Calculated properties

GaAs/AlP, (110) orientation, at the in-plane lattice constant of Al0.5Ga0.5P | HSE06 + SOC | conduction band offset of AlP with respect to GaAs -0.334 eV | valence band offset of GaAs with respect to AlP 1.39 eV | calculated E_g(GaAs) 1.17 eV | calculated E_g(AlP) 2.22 eV